DFT results

HgCd<sub>3</sub>Se<sub>2</sub>Te<sub>2</sub> (R3m) by PET-OMAD-S (machine-learned potential) → volume per atom 31.2 Å³ per atom